DFT results

atomic fluorine occupying a subsurface interstice of nickel/silicon-terminated NiSi(010), with b < a < c, F loading of 1.7 atoms/nm², energetically preferred site 2.15 to 4.3 Å deep | RPBE on rescaled rev-vdW-DF2 geometries (remark: the same calculation in rev-vdW-DF2 missed its lab check on pure metals) | ΔE_abs(F) vs. HF(g) − ½ H2(g) (< 0 exothermic) 3.16 eV | relative energy vs. surface F 4.54 eV
a-In-Ga-O (cation ratio In:Ga = 2:1), O atom (neighbours Ga at 1.86 Å (which has 4 O), Ga at 1.92 Å (4 O), Ga at 1.95 Å (5 O)), quenched, defect-free, sample ID 1, 1 eV broadening applied, energy calibrant: measured ZnO peak | LAK with a full core hole on r2SCAN geometries (remark: not checked against measurements; a learned potential made the glass) | maximum cross section σ_max of the sole O K-edge absorption peak 1.62 Mb
La-for-Ti substitution in amorphous TiB2, averaged over sites | DFT-r2SCAN (remark: a learned potential made the glass) | Bader charge of La 1.19 e | Bader atomic volume of La 18.0 Å³ | La magnetic moment 0 Bohr magnetons | distance between La and the closest atom 2.54 Å
Al(dmap)(CH3) adsorbed on Al/Cu-terminated θ-CuAl2(101), dmap: 1-dimethylamino-2-propoxide | optB88-vdW//rev-vdW-DF2 (remark: the same calculation in rev-vdW-DF2 missed its lab check) | E_form (ref. Al(s), CH4(g), H2O(g), NH3(g), H2(g)) 1.79 eV
amorphous-phase Hf2Si2O5N2, reaction Hf-O + HBr → Hf-Br + H-O of one molecule with one Hf-O bond, attack on Hf bonded to 4 O and 2 N, cleaving one typical 1.97 Å bond to O that bridges 2 Hf at 132° | PBE0-D3(BJ) on r2SCAN+rVV10 geometries (remark: a learned potential made the glass) | theoretical band gap at Γ of the host cell before the molecule is added 4.96 eV
alpha-Al2O3 (R-3c), N on O's site next to interstitial Cu, charge +3, spin 3/2, about C1 symmetry, nucleus: N with 1 Cu at 1.93 Å and 4 Al at 1.96 to 2.27 Å, part of the defect and with the most spin | DFT-HSE06 | ¹⁴N isotropic hyperfine coupling constant 9.99 MHz | dipolar hyperfine coupling T of ¹⁴N (A∥ = A_iso + 2T) -9.34 MHz | integrated spin magnetization in the atom's Voronoi volume 1.061 electrons | s contribution to the site's PAW-sphere spin magnetisation 0.025 electrons | p-projected spin magnetization within the atom's PAW sphere 0.746 electrons
Si, Bi_Si–Zn_Si center, charge 0, spin 1/2, about Cs symmetry, nucleus: Si with 3 Si at 2.33 to 2.34 Å and 1 Zn at 2.44 Å, with the most spin | PBEsol on HSE06 geometries (remark: probably depends on the cell's size; the isotropic part lacks core polarization) | A_iso(²⁹Si) -44.6 MHz | ²⁹Si anisotropic HFCC A_aniso (A∥ = A_iso + 2A_aniso) -19.2 MHz
amorphous SiO2 with 4.1 OH per nm², band of the bend of OH bonded to Ru and Si (mixed with the bend of OH bonded to Si; one mode per cell) at the reacting site before the step O-H* + O-Ru(EtCp)* → (O)2Ru* + EtCpH (earlier: Ru(EtCp)(dmpd) binds at O-H and loses dmpd as Hdmpd; dmpd = 2,4-dimethylpentadienyl), 1.5 nm² cell | r2SCAN+rVV10 (remark: such values missed their lab check in r2SCAN+rVV10; one small patch, and a learned potential made the glass) | harmonic frequency ω 1076 1/cm
cubic Y2O3 (Ia-3), Bi_Y, Y site with O coordination number 6 and average bond distance 2.28 Å, supercell moment 0 μB for charge +2, 1 μB for charge +1 | DFT-HSE06 (remark: one charge is never the lowest (negative U); such energies were too low in their lab check) | vertical emission energy for radiative electron capture at charge state +2 2.33 eV | vertical optical ionization energy, electron to the conduction band, initial charge state +1 5.00 eV
the gas-phase oxidative addition Ir(hfac)(CO)2 + HI → IrH(hfac)I(CO)2, hfac: hexafluoroacetylacetonate | PW6B95-D3(BJ)//ωB97X-D3(BJ) (remark: the same calculation in ωB97M-V missed its lab check on activation energies) | ΔH‡(298 K) relative to separated reactants on the singlet surface 28.7 kJ mol⁻¹
Si-N bond scission by aqueous HF in Si(NHSiH3)F2-NHSiH3 (a model cluster for Si3N4), explicit solvation by 3 further H2O, 1 mol dm⁻³ etchant, by an associative mechanism | PBE0-D3(BJ)/SMD//B3LYP-D4 (remark: this method missed its lab check) | G_rel of the 3rd TS (Si-O bond-forming step, T = 25 °C, zero at separated reactants) 21.3 kJ mol⁻¹ | free energy of adduct intermediate IM3 with respect to the isolated reactants at 25 °C 4.8 kJ mol⁻¹
C (Fd-3m), N_C–N_C center, charge +1, spin 1/2, about D3d symmetry, nucleus: N with 3 C at 1.48 Å, part of the defect and with the most spin, mean of 2 alike | DFT-HSE06 | p-projected spin magnetization within the atom's PAW sphere 0.328 electrons
decomposition of chemisorbed or physisorbed SiI3 to surface-bound SiI2 and I on Si/Ti-terminated Ti5Si3(0001) | harmonic transition-state theory on optB88-vdW//rev-vdW-DF2 (remark: the same calculation in rev-vdW-DF2 missed its lab check on barriers; the program warned about an electronic state; the barrier may be far too high, as the path may not begin at the reactant's lowest pose; no saddle, as the path falls straight to the products; further bonds break past the saddle) | 200 °C forward rate constant, log10(k/s⁻¹) 9.8 | 300 °C forward rate constant, log10(k/s⁻¹) 10.4 | 400 °C forward rate constant, log10(k/s⁻¹) 10.8 | lg(k_rev/s⁻¹) at 300 °C, site-normalised, unit coverages -2.4
amorphous In-Zn oxide (In:Zn = 5:1), O atom (bonded to 3 In; 3.83 Å from the defect) at an O vacancy holding one H (charge -1; as H on metal; the missing O was bonded to 3 In; nearest metals In at 1.7 Å, In at 1.9 Å, In at 2.3 Å, Zn at 3.0 Å and In at 3.8 Å) | DFT-r2SCAN (remark: such values missed their lab check; a learned potential made the glass; it may ionize in a larger cell; metals trap two of the electrons, and in HSE06 such forms are almost never as stable as charge +1) | ¹⁷O NMR quadrupolar coupling parameter C_Q 2.98 MHz | electric field gradient asymmetry parameter 0.81
bare (010) β-Ga2O3, surface O atom (bonded to Ga, and to Ta of the adsorbate; level with the adsorbate-free surface's top heavy atom) beside reacted TaCl5 (split into Cl4Ta (on Ga and O) and Cl (on Ga)), coverage = 0.73/nm2 | r2SCAN on r2SCAN+rVV10 geometries (remark: the surface is metastable, as it has a lower form; other products may be lower) | Bader effective charge of oxygen in the ground state -1.16 e | Bader atomic charge q(O) in the core-hole final state, hole charge counted -0.74 e
a-Ga-Zn-O (cation ratio Ga:Zn = 1:2), Zn atom (bonded to 3 O; to 4 O without the defect; 2.44 Å from the defect) at an O vacancy holding one H (charge +1; as H on metal; the missing O was bonded to 1 Ga and 2 Zn; nearest metals Ga at 1.8 Å, Zn at 1.9 Å, Zn at 2.4 Å, Zn at 3.3 Å and Zn at 3.4 Å) | DFT-r2SCAN (remark: not checked against measurements; a learned potential made the glass; without the cell's charged background, about 0.2 eV higher per unit of positive charge; with the core hole its sign may differ) | Zn 1s binding energy shift in the initial-state approximation, relative to the Zn mean in the pristine film 0.87 eV | initial-state Zn 1s core-level binding energy shift relative to the same atom in the defect-free structure 1.23 eV
a 3-atom Mg cluster on monolayer 1T-PtSe2, lowest form found, unreacted with the surface | DFT-PBEsol (remark: the same calculation in r2SCAN+rVV10 missed its lab check; rests on an intact structure that is metastable against reacting with the surface) | energy gain per atom on clustering of isolated adatoms (positive if clustering is favourable) 0.10 eV | single-atom removal energy, referenced to an isolated adatom on the surface 0.30 eV | energy per atom above the bulk-metal reference 0.66 eV | Eb/n relative to isolated gas-phase atoms (positive = bound) 1.06 eV
S at the Σ9 symmetric tilt boundary with GB plane (114) and tilt axis [1-10] in bcc W, solute coverage of one atom per 0.85 nm² | RPBE (remark: the same calculation in r2SCAN missed its lab check) | energy change on moving the solute from a substitutional site in bulk W to the most stable segregation site -3.22 eV
Cu adatom at a close-packed Pd(100) step | transition-state theory on r2SCAN+rVV10 with PBEsol's prefactor (remark: this method missed its lab check on barriers; the slab's magnetism may be an artefact) | hop frequency per pathway on the terrace at 25 °C 0.91 s⁻¹ | hop frequency per pathway on the terrace at 100 °C 310 s⁻¹ | hop frequency per pathway on the terrace at 250 °C 240000 s⁻¹ | hop frequency per pathway on the terrace at 400 °C 9.8e+06 s⁻¹
product complex of the vapor-phase ligand redistribution ReCl5 + Zn(C2H5)2 → Re(C2H5)Cl4 + Zn(C2H5)Cl, spin multiplicity 3 | ωB97X-D3(BJ) | ΔS(298 K, 1 bar) relative to separated reactants -189.4 J/(mol K) | bond length d_Re–C of the additional bond between the two reacting species 2.40 Å | Re-C MBO (additional reactant–reactant bond) 0.28 | bond length d_Re–H of the additional bond between the two reacting species 1.93 Å | Re-H MBO (additional reactant–reactant bond) 0.26 | Cl–Zn bond length for the shorter additional bond between the two reactants 2.43 Å
amorphous oxide with a metal composition of In:Ga:Zn = 4:2:3, O atom (bonded to 3 In and 1 Zn; 3.63 Å from the defect) at an O vacancy with one H 2.2 Å away (charge -1; as H on metal; the missing O was bonded to 2 In and 2 Ga; the metals nearest to the vacant site are In at 1.5 Å, Zn at 1.7 Å, In at 2.3 Å, Ga at 2.8 Å and Ga at 3.7 Å) | HSE06 on r2SCAN geometries (remark: such values missed their lab check; a learned potential made the glass; metals trap two of the electrons, and in HSE06 such forms are almost never as stable as charge +1) | ¹⁷O NMR quadrupolar coupling parameter C_Q 2.43 MHz
monoclinic HfO2, C_O–La_Hf center, charge +3, on the O site with 3 Hf at 2.04 to 2.14 Å, atom: C with 2 O at 1.30 to 1.33 Å and 2 Hf at 2.38 to 2.65 Å, part of the defect | r2SCAN ΔSCF (remark: such values missed their lab check) | initial-state contribution to the C 1s core-level shift relative to interstitial C in charge state +4 -2.55 eV
a-Ga-Zn-O (cation ratio Ga:Zn = 5:1), O atom (bonded to 3 Ga; to 4 Ga without the defect; 2.82 Å from the defect) at an O vacancy holding one H (charge -1; as H on metal; the missing O was bonded to 3 Ga and 1 Zn; nearest metals Ga at 1.6 Å, Ga at 1.7 Å, Ga at 2.3 Å, Zn at 2.6 Å and Ga at 3.4 Å) | DFT-r2SCAN (remark: not checked against measurements; a learned potential made the glass; metals trap two of the electrons; without the cell's charged background, about 0.2 eV higher per unit of positive charge; with the core hole its sign may differ) | O 1s binding energy shift in the initial-state approximation, relative to the O mean in the pristine film -0.57 eV | initial-state O 1s core-level binding energy shift relative to the same atom in the defect-free structure -0.35 eV
Zn at the Cu(111)/B1-TaN(111) CSL interface (Ta termination), A = 0.72 nm² per solute, coincidence lattice of 13:9 surface meshes, azimuthal rotation 13.9°, TaN strained by -2.3% and -2.3% | DFT-r2SCAN (remark: not checked against measurements; an idealized interface, with no sites tried inside the TaN; the partner has distorted; the conductor would break within itself first) | solute segregation energy to the free Cu fracture surface relative to a substitutional site in bulk Cu (negative if bound) -0.25 eV
a-In-Zn-O (cation ratio In:Zn = 1:3), Zn atom (bonded to 4 O; 2.90 Å from the defect) at interstitial H (charge -1; as a hydroxyl; nearest metals Zn at 2.4 Å, Zn at 2.9 Å, In at 2.9 Å, Zn at 2.9 Å and In at 3.0 Å) | LAK on r2SCAN geometries (remark: such values missed their lab check; a learned potential made the glass; it may ionize in a larger cell; metals trap two of the electrons, and in HSE06 such forms are almost never as stable as charge +1; includes a lasting rearrangement of the glass) | C_Q(⁶⁷Zn) 18.6 MHz
H_i near the interface of Al0.5Ga0.5N grown pseudomorphically on GaN(0001), 2.7 Å into the GaN from interface 1, the Ga face, (0001), of GaN against Al0.5Ga0.5N, bonded to 1 N at charge +1, bonded to 3 Ga at charge -1, Fermi level at the VBM of GaN, against H2 molecules | DFT-r2SCAN (remark: one site in one model; not checked against measurements) | formation energy for a defect charge of 0 2.93 eV | formation energy for a defect charge of -1 4.42 eV
alpha-MoB | RPBE + Boltzmann transport (remark: the same calculation in r2SCAN missed its lab check) | electron-phonon resistivity at 673 K along [100] 35.1 μΩ-cm | c-axis phonon-limited resistivity at 673 K 47.9 μΩ-cm | phonon-limited electrical resistivity at 673 K, averaged over directions 38.5 μΩ-cm
gaseous ScEt3, name: triethylscandium | ωB97M-V//ωB97X-D3(BJ) | ΔE for cation relaxation from the neutral equilibrium structure -0.75 eV
initially clean InP(110) after adsorption of 4.1 N atoms per nm², in-plane supercell area: 1.47 nm2 | HSE06//r2SCAN+rVV10 (remark: a rebuilt layer, which a real surface needn't reach; r2SCAN+rVV10 missed its lab check on level shifts) | VBM of the upper half of the slab vs. vacuum -5.22 eV | lowest unoccupied state in the upper half of the slab, referenced to the vacuum level -3.68 eV
SnF4 surface with (001) orientation, reaction SnBr2* + F* + SiBr4(g) → SnBr3* + SiFBr3(g) at a top Sn atom (originally bonded to 6 F), in-plane supercell area: 1.65 nm2 | HSE06-D3(BJ)//r2SCAN+rVV10 (remark: not checked against measurements; a state may be metastable) | reaction energy of the ligand's uptake -0.29 eV
Ni at the Σ3(110) twist GB in bcc Mo, occupying Mo lattice sites, 2.37 solutes per nm² | DFT-r2SCAN | closest Ni-Mo approach 2.64 Å | Ni solute Bader net charge -0.52 e | extra boundary-normal displacement of the grains compared with the clean boundary (positive = expansion) -0.08 Å
TS geometry for migration of atomic chlorine into the RhAl(110) surface terminated by both Al and Rh, 1.3 chlorine atoms per square nanometre, between its most stable site on the surface and its most stable site 2.15 to 4.3 Å down | rev-vdW-DF2 (remark: the saddle leads to a state with a displaced host atom) | height h of Cl above the top atoms of the bare surface -2.80 Å | Bader charge on Cl -0.96 e